First-principles data

Task: estimate the transition-state theory on RPBE with r2SCAN+rVV10's prefactor result for an isolated Ti adatom at a close-packed step edge of Cu(100) (remark: the same calculation in r2SCAN+rVV10 missed its lab check on barriers).
Answer: downhill hop rate across the step edge, per path, 25 °C 0.00062 s⁻¹, downhill hop rate across the step edge, per path, 100 °C 0.97 s⁻¹, downhill hop rate across the step edge, per path, 250 °C 4200 s⁻¹ and downhill hop rate across the step edge, per path, 400 °C 440000 s⁻¹

Task: estimate the transition-state theory on r2SCAN+rVV10 with RPBE's prefactor result for a single Mo adatom at a close-packed step of fcc Co(100) (remark: this method missed its lab check on barriers; the adatom is metastable, as it's lower once it enters or rearranges the surface).
Answer: downhill hop rate across the step edge, per path, 25 °C 210 s⁻¹, downhill hop rate across the step edge, per path, 100 °C 24000 s⁻¹, downhill hop rate across the step edge, per path, 250 °C 5.3e+06 s⁻¹ and downhill hop rate across the step edge, per path, 400 °C 1.1e+08 s⁻¹

Task: estimate the transition-state theory on r2SCAN+rVV10 with PBEsol's prefactor result for a single Ru adatom at a type-A step edge (square microfacet) of Ru(0001) with every third edge atom replaced by Ge (remark: this method missed its lab check on barriers; the program warned about an electronic state; functionals disagree on its spin; the slab's magnetism may be an artefact; the added element's arrangement is assumed).
Answer: downhill hop rate across the step edge, per path, 25 °C 0.014 s⁻¹, downhill hop rate across the step edge, per path, 100 °C 10 s⁻¹, downhill hop rate across the step edge, per path, 250 °C 19000 s⁻¹ and downhill hop rate across the step edge, per path, 400 °C 1.2e+06 s⁻¹

Task: estimate the transition-state theory on RPBE with PBEsol's prefactor result for an isolated Ir adatom at the A-type step (square microfacet) of Rh(111) (remark: the same calculation in r2SCAN+rVV10 missed its lab check on barriers; the adatom is metastable, as it's lower once it enters or rearranges the surface).
Answer: downhill hop rate across the step edge, per path, 25 °C 75 s⁻¹, downhill hop rate across the step edge, per path, 100 °C 9300 s⁻¹, downhill hop rate across the step edge, per path, 250 °C 2.2e+06 s⁻¹ and downhill hop rate across the step edge, per path, 400 °C 4.7e+07 s⁻¹

Q: What does transition-state theory on PBEsol with r2SCAN+rVV10's prefactor give for a single Co adatom at an A step (with a square microfacet) of Al(111) (remark: the same calculation in r2SCAN+rVV10 missed its lab check on barriers; the adatom is metastable, as it's lower once it enters or rearranges the surface)?
A: The downhill hop rate across the step edge, per path, 25 °C is 1.7e-08 s⁻¹, the downhill hop rate across the step edge, per path, 100 °C is 0.00020 s⁻¹, the downhill hop rate across the step edge, per path, 250 °C is 8.9 s⁻¹ and the downhill hop rate across the step edge, per path, 400 °C is 3300 s⁻¹.

Q: What does transition-state theory on r2SCAN+rVV10 give for a single Ir adatom at a B-type step on Ir(111) with Sb in every other edge site (remark: this method missed its lab check on barriers; the search for paths was incomplete; the adatom is metastable, as it's lower once it enters or rearranges the surface; a saddle lies slightly off the traced path; the added element's arrangement is assumed)?
A: The downhill hop rate across the step edge, per path, 25 °C is 7.9e-07 s⁻¹, the downhill hop rate across the step edge, per path, 100 °C is 0.0038 s⁻¹, the downhill hop rate across the step edge, per path, 250 °C is 58 s⁻¹ and the downhill hop rate across the step edge, per path, 400 °C is 12000 s⁻¹.

Task: estimate the transition-state theory on RPBE with r2SCAN+rVV10's prefactor result for Mo/Mo(110), single adatom at a close-packed step with alternating Mo and Ta edge atoms (remark: the same calculation in r2SCAN+rVV10 missed its lab check on barriers; the added element's arrangement is assumed).
Answer: downhill hop rate across the step edge, per path, 25 °C 2.6e-21 s⁻¹, downhill hop rate across the step edge, per path, 100 °C 1.2e-14 s⁻¹, downhill hop rate across the step edge, per path, 250 °C 4.8e-07 s⁻¹ and downhill hop rate across the step edge, per path, 400 °C 0.0079 s⁻¹